DFT results

GW (G₀W₀@PBE) gives GeSnO4 (No. 65) a computed min. direct gap of 2.663 eV. PBEsol predicts that SnGe (No. 186) (at 1.5 GPa) has a density of states at the Fermi level of 0.023 states/eV per atom. PBEsol predicts that a two-dimensional structure of CoBi2Te4 has a N(E) within ~0.2 eV of E_F of 0.418 states/eV per atom, a spin polarization P close to the Fermi level of 68.52 % and a maximum local spin moment of 0.786 μB. PBE+D3(BJ) gives InB3N4 (No. 25) a volume per atom of 11.2 Å^3/atom.